Computed values

amorphous 5:1:3 indium-gallium-zinc oxide, In atom (bonded to 5 O and 1 H; to 6 O without the defect; 2.05 Å from the defect) at an O vacancy holding one H (charge +1; as H on metal; the missing O was bonded to 3 In and 1 Zn; nearest metals Zn at 1.8 Å, In at 2.2 Å, In at 2.3 Å, In at 2.5 Å and In at 3.6 Å) by DFT (r2SCAN) (remark: not checked against measurements; a learned potential made the glass; without the cell's charged background, about 0.2 eV higher per unit of positive charge; with the core hole its sign may differ) → initial-state indium 1s core-electron binding energy minus its mean value in the film without defects -0.10 eV, In 1s binding energy shift in the initial-state approximation, relative to the same atom without the defect 0.45 eV
a shorted capacitor of polar (Pca21) HfO2 (111) between N-ended MoN(0001) electrodes, 6 cation planes thick, NiAs-type MoN strained to fit the film, abrupt single-domain model, polarization counted from cubic fluorite by PBEsol with a finer k-mesh on r2SCAN+rVV10 geometries (remark: the same calculation in HSE06 missed its lab check; the electrode is strained by up to 5.9%; an electrode reconstructed) → n-type Schottky barrier with polarisation pointing away from the interface 2.96 eV, electron Schottky barrier height with polarization pointing toward the interface 2.77 eV, hole Schottky barrier height with polarization pointing away from the interface 1.38 eV, p-type Schottky barrier with polarisation pointing towards the interface 1.56 eV